DFT results

Ba2NiGe (space group R3m) | r2SCAN | formation energy: -0.40 eV per atom
YCu2Sb2S2O4 (space group I4/mmm), neutral Sb vacancy, 44-atom cell, from the pure elements | PET-OMat-S (machine-learned potential) (remark: doubtful: it includes the strain energy of another functional's geometry) | formation energy: 2.96 eV
ZnP2 (space group Pna21), (100) surface, 9.2 Å film | PBEsol | electron affinity: 3.75 eV
cubic BaPdSn (space group P2₁3, No. 198) | r2SCAN+SOC (remark: doubtful: it includes the strain energy of another functional's geometry) | formation energy: -0.81 eV per atom
tetragonal Zr₂PdNi₃In₂ (space group P4̄m2, No. 115), neutral Zr-on-In antisite defect, 32-atom supercell, referenced to the pure elements | r2SCAN | formation energy: 0.44 eV
trigonal ScCuSe₂ (space group P3m1, No. 156), (112̄0) face, 7.8 Å slab | HISS (remark: doubtful: it includes the strain energy of another functional's geometry) | surface energy: 0.55 J/m²
Nb2CuCS2 (space group P3m1), neutral Cu-on-S antisite (6-fold site), 24-atom cell, from the pure elements | r2SCAN | formation energy: 3.09 eV
RhPt₄, (110)-oriented film, slab thickness ca. 9 Å, Miller indices {210} in the underlying cubic lattice, Co substitution at the outermost Pt positions | PBEsol | density of states within about 0.2 eV of the Fermi level: 1.856 states/eV per atom | spin polarisation near the Fermi level: -24.77 % | largest spin moment on one atom: 2.100 μB
cubic Ti₆InBi (space group Pm3̄, No. 200), neutral Bi-on-Ti antisite defect, simulation box of 32 atoms | PBEsol | density of states within about 0.4 eV of the Fermi level: 1.321 states/eV per atom
Mg2AsN3 (space group Cmc21), S substituting for N (next to 1 As), 1 in 24 | mBEEF | net spin moment of the cell: 0.999 μB | largest spin moment on one atom: 0.215 μB
tetragonal AuCu₅Ga₂ (space group I4/mmm, No. 139), neutral Ga-on-Cu antisite defect (next to 8 Cu and 4 Ga), simulation box of 32 atoms | r2SCAN | mean outward shift of the defect site's first shell of neighbours: 0.032 Å | largest shift of a host atom: 0.085 Å
Sn₂TeSe₆, two-dimensional structure | HSE06 | ionization energy: 5.95 eV
wolframite-type MgMoO₄, Pb incorporated on the Mo sublattice, 1 in every 4 substituted | PBEsol | substitution energy: 8.85 eV
Cs3PS3 (space group R3m), neutral Cs interstitial, 56-atom cell, from the pure elements | HSE06 | formation energy: 2.06 eV
Sc3Zn9Al2 (space group C2/m), Lu substituting for Sc (12-fold site), 1 in 6 | HSE06 | density of states within about 0.4 eV of the Fermi level: 0.341 states/eV per atom
CsCl-type CoSi (space group Pm3̄m, No. 221), Ti incorporated on the Co sublattice, dopant: Ti, 25% | PBEsol+SOC | density of states within about 0.4 eV of the Fermi level: 0.710 states/eV per atom | net spin moment of the cell: 1.101 μB | largest spin moment on one atom: 0.397 μB | largest orbital moment on one atom, in size: 0.021 μB